DFT results

Formula & Symmetry & Case & Functional & Remark & Result \\
\hline
trigonal Ag4CuIn3 & P3m1 & - & SOGGA11 & - & computed band gap 0.00 eV \\
tetragonal Sr2Au3AlPb4 & P-4m2 & - & SevenNet-l3i5 (machine-learned potential) & without LO-TO splitting & highest zone-center phonon 182 cm⁻¹ \\
monoclinic TiWV2C4 & C2/m & - & DFT (LDA) & doubtful: it includes the strain energy of another functional's geometry & formation energy -0.49 eV per atom \\
hexagonal Ti3ZrBi2P2 & P-6m2 & under 2.5 GPa pressure & MACE-MPA-0 (machine-learned potential) & - & volume 19.2 Å³ per atom \\